Computed values

free-standing TiO2 in the rutile structure (P42/mnm, (100) slab, thickness = 6 cation layers) (2×2 cell, with 8 H2O taken up on each face per 54 Å² cell) was studied in LDA on r2SCAN+rVV10 geometries (remark: not checked against measurements; these methods wrongly put other TiO2 phases below rutile), where its energy relative to the bulk rutile (P42/mnm) phase and free H2O at 0 K equals -495.9 meV per cation.
a free-standing (110) film of 4 cation layers cut from rutile (P42/mnm) GeO2 (2×1 cell, with 1 H2O taken up on each face per 36 Å² cell) was studied in one-shot HSE06 on r2SCAN+rVV10 orbitals and geometries (remark: not checked against measurements), where its energy relative to the bulk rutile (P42/mnm) phase and free H2O at 0 K equals 132.6 meV per cation.